Ca₃Tl(111) (Fm3̄m) (Ca termination above Ca and Tl and, on the other side, Ca termination above Tl) was studied in DFT-r2SCAN, where its surface energy averaged over both terminations equals 0.47 J/m² and its average tensile surface stress (τ_11 + τ_22)/2 equals 1.9 N/m.
The (10-11) surface of Ca2MnIr3 (R-3m) (ending in Ir over Ca and, on the other side, ending in Ca over MnIr2) was studied in DFT-r2SCAN, where its surface energy averaged over both terminations equals 1.55 J/m² and its average tensile surface stress (τ_11 + τ_22)/2 equals 1.5 N/m.
The (001) surface of Hf7ZrO16 (P-1) (ending in 2 O over 2 Hf, 2 O, 2 O, 2 Hf, 2 O, 2 O and 2 Hf and, on the other side, ending in 2 O over 2 Hf, 2 O, 2 O and HfZr) was studied in DFT-r2SCAN, where its surface energy averaged over both terminations equals 1.60 J/m², its filled surface-state level above E_v equals 0.18 eV and its average tensile surface stress (τ_11 + τ_22)/2 equals 1.7 N/m.
Mg₃Au₂Sn(001) (P4/mmm) (Mg termination above Au, Mg and Au and, on the other side, Sn termination above Mg) was studied in DFT-r2SCAN, where its surface energy averaged over both terminations equals 0.64 J/m² and its average tensile surface stress (τ_11 + τ_22)/2 equals 0.1 N/m.
The (100) surface of NdCu4Al8 (I4/mmm) (ending in Al over Al and 4 Cu and, on the other side, ending in NdAl4 over Al) was studied in DFT-r2SCAN, where its surface energy averaged over both terminations equals 1.09 J/m² and its average tensile surface stress (τ_11 + τ_22)/2 equals 2.3 N/m.
Within r²SCAN+U, Nb₉WO₂₅(001) (C2) (a half-occupied layer of O termination above Nb, O, a half-occupied layer of O and Nb and, on the other side, a half-occupied layer of O termination above a half-occupied layer of O and W) is found to have a surface energy averaged over both terminations of 1.11 J/m² and an average tensile surface stress (τ_11 + τ_22)/2 of 2.0 N/m.
BaSrLaBiO₆(010) (P1̄) (O termination above O and O and, on the other side, O termination above O and Sr) was studied in DFT-r2SCAN, where its surface energy averaged over both terminations equals 0.98 J/m², its filled surface-state level above E_v equals 0.50 eV, its bulk CBM minus lowest unoccupied surface-state energy equals 0.37 eV and its average tensile surface stress (τ_11 + τ_22)/2 equals 0.4 N/m.
Within r²SCAN+rVV10, Ag₂HgSiTe₂Se₂(101) (Fmm2) (Se termination above Si and, on the other side, 2 Te termination above Se) is found to have a surface energy averaged over both terminations of 0.39 J/m² and an average tensile surface stress (τ_11 + τ_22)/2 of 0.0 N/m.